Simulation summary

GeSi4C5 (Cm), under biaxial strain of +4.5% in the (100) plane
functional: DFT (r2SCAN)
N(E) within ~0.2 eV of EF: 0.072 states/eV per atom
strain-induced change in total energy: 44.49 meV per atom
mean biaxial stress (tension positive): 14.52 GPa

Ti2TaW3 (P3m1), +1.6% biaxial strain in the (0001) plane, other dimensions held
functional: TPSS
N(E) within ~0.2 eV of EF: 1.094 states/eV per atom

Al3N2P (P3m1)
functional: DFT (LDA)
N(E) within ~0.2 eV of EF: 0.130 states/eV per atom

Ni3AgCu2Sn2 (Pmm2)
functional: revPBE
N(E) within ~0.2 eV of EF: 0.599 states/eV per atom

Hg2O (mercurous oxide) (Pn-3m)
functional: DFT (LDA)
remark: doubtful
N(E) within ~0.2 eV of EF: 0.306 states/eV per atom

HfVO4 (P4/mmm)
functional: WC
N(E) within ~0.2 eV of EF: 0.382 states/eV per atom
spin polarisation of the electronic states near the Fermi level: 100 %
highest spin moment of any atom: 1.016 μ_B

TaNbAl6 (P4/mmm)
functional: DFT-PBEsol
N(E) within ~0.2 eV of EF: 0.542 states/eV per atom

Ga3As2N5 (I-4m2)
functional: DFT-PBEsol
N(E) within ~0.2 eV of EF: 0.339 states/eV per atom

Ca2CuO3 (dicalcium cuprate) (Immm), shear strain of +1.2% between the [001] and [100] directions
functional: DFT (r2SCAN)
N(E) within ~0.2 eV of EF: 0.115 states/eV per atom
strain-induced change in total energy: 0.278 meV per atom
shearing stress: 0.594 GPa

YMgGe (Cmcm)
functional: vdW-DF-cx
N(E) within ~0.2 eV of EF: 0.558 states/eV per atom

ZrPdSi2 (Pmn2_1)
functional: DFT-PBE
N(E) within ~0.2 eV of EF: 0.271 states/eV per atom

MnFeP2S6, 2D sheet
functional: DFT-PBEsol
N(E) within ~0.2 eV of EF: 0.757 states/eV per atom
spin polarisation of the electronic states near the Fermi level: -3.85 %
highest spin moment of any atom: 3.893 μ_B

CsCl-type rhodium aluminide
functional: DFT (r2SCAN)
N(E) within ~0.2 eV of EF: 0.242 states/eV per atom
average Fermi velocity: 6.124 10⁵ m/s
polycrystalline shear modulus in the Voigt-Reuss-Hill approximation: 106.2 GPa
Hill Young's modulus EH: 273.7 GPa
elastic stiffness c11: 331.2 GPa
elastic stiffness c12: 159.1 GPa

Fe2NiSi (F-43m), at 20 GPa
functional: MS2
N(E) within ~0.2 eV of EF: 0.575 states/eV per atom
average Fermi velocity: 4.113 10⁵ m/s
spin polarisation of the electronic states near the Fermi level: -30.60 %
highest spin moment of any atom: 2.533 μ_B

AuBiTe2 (P3m1)
functional: DFT-PBE
N(E) within ~0.2 eV of EF: 0.271 states/eV per atom
average Fermi velocity: 4.060 10⁵ m/s

MnFe2 (Fmmm), -4.5% biaxial strain in the (001) plane
functional: DFT (r2SCAN)
N(E) within ~0.2 eV of EF: 0.886 states/eV per atom
average Fermi velocity: 3.488 10⁵ m/s
spin polarisation of the electronic states near the Fermi level: 50.33 %
highest spin moment of any atom: 2.313 μ_B